Computed values

LiTi₂Cl₆ in C2/m; r2SCAN+U+rVV10; effective mass of electrons: 14.00 m₀
PrYCu₂O₂S₂ in P4mm; r²SCAN; m_e* (DOS): 0.41 m₀; effective DOS N_c (T = 300 K): 6.6e+18 per cm³; spacing of the two lowest CBs: 0.48 eV; m_h*: 1.3 m₀; hole DOS effective mass: 2.8 m₀; effective DOS N_v (T = 300 K): 1.2e+20 per cm³